First-principles data

tetragonal Cu4HfS4 (I-42m, #121) by r²SCAN => mean atomic volume 18.2 Å3/atom
SrScSi4N7 (P63mc), at 300 K by r²SCAN => phonon frequency below which 50% of the heat is carried 88 cm⁻¹, phonon frequency below which 90% of the heat is carried 324 cm⁻¹
orthorhombic HgB4O7 (Pmn2_1, #31), 600 K by r²SCAN => median mean free path Λ of thermal energy carriers 2.6 nm, median group velocity of heat-carrying phonons 2.7 km/s, median lifetime of heat-carrying phonons 0.87 ps
monoclinic AlNbO4 (P2/c, #13), 600 K by r²SCAN => phonon frequency below which 50% of the heat is carried 105 cm⁻¹, phonon frequency below which 90% of the heat is carried 390 cm⁻¹
rhombohedral TlYS2 (R-3m, #166), holes by HSE06 + SOC => Seebeck coefficient at 600 K and a carrier concentration of 1e+18 cm⁻³ 458 μV/K, Seebeck coefficient at 600 K and a carrier concentration of 1e+19 cm⁻³ 264 μV/K, Seebeck coefficient at 600 K and a carrier concentration of 1e+20 cm⁻³ 103 μV/K
Zn2AlCr3Se8 (R-3m), at 300 K by r²SCAN => phonon frequency below which 50% of the heat is carried 50 cm⁻¹, phonon frequency below which 90% of the heat is carried 117 cm⁻¹
tetragonal BiOI (P4/nmm, #129), holes by HSE06 + SOC => (S²σ/τ)_max at T = 300 K 37 ×10¹⁰ W/(m K² s), (S²σ/τ)_max at T = 600 K 70 ×10¹⁰ W/(m K² s), (S²σ/τ)_max at T = 900 K 86 ×10¹⁰ W/(m K² s)
rhombohedral MnSc2ZrS6 (R3, #146), 600 K by r²SCAN => 50% quantile of the κL-weighted phonon frequency distribution for a 100 nm grain size 60 cm⁻¹, 90% quantile of the κL-weighted phonon frequency distribution for a 100 nm grain size 166 cm⁻¹